Calculated properties

- Al [#225], substitutional Co solute on the Al site at a coherent (111) twin boundary: DFT (r2SCAN) (remark: this method missed its lab check) change in fault energy per 1% of sites, estimated for a dilute random solid solution 5.9 mJ/m²